Computed values

With r2SCAN, we obtain for P$_\text{O}$ in lithia (space group P4$_{2}$/mnm, #136) (1-in-8 replacement) a substitution energy of 6.20 eV.

Calculations on Zr$_\text{Zn}$ in 2H-zinc sulphide (1-in-18 replacement) with PBEsol yield a substitution energy of 1.18 eV.